| Formula | Case | Method | Remark | Shortest O_ads–Ga_surf bond distance [Å] | Shortest O_ads–As_surf bond distance [Å] | Largest Δr(O–O) upon adsorption [Å] |
|---|---|---|---|---|---|---|
| O2 adsorbed on GaAs(100)-(2×2), ending in As dimers with one H each | coverage 0.78 per nm², intact | r2SCAN+rVV10 | a bond of the surface opens | 1.91 | 1.91 | 0.265 |